Computed values

- Si vacancy near the interface of nitrided SiO2 on Si(110), 8.4 Å into the Si from interface 1, at a site bonded to 4 Si: HSE06 (remark: one site in one model; this method missed its lab check) vertical transition level relative to the Si valence band maximum, q = +1 → 0 0.31 eV, structural relaxation energy after vertical charging, q = +1 to q = 0 0.23 eV, vertical transition level relative to the Si valence band maximum, q = 0 → +1 -0.27 eV, structural relaxation energy after vertical charging, q = 0 to q = +1 0.35 eV, mass-weighted displacement ΔQ between charge states +1 and 0 8.7 amu^½ Å
- near-interface Si vacancy, ZrO2/SiO2 on (001) Si, 7.2 Å into the Si from interface 1, the upper (001) face of Si against SiO2, at a site bonded to 4 Si: HSE06 (remark: one site in one model; a nearby site is lower; a lower state of another sort isn't counted; this method missed its lab check) vertical transition level relative to the Si valence band maximum, q = +1 → 0 0.43 eV, structural relaxation energy after vertical charging, q = +1 to q = 0 0.17 eV, mass-weighted displacement ΔQ between charge states +1 and 0 6.2 amu^½ Å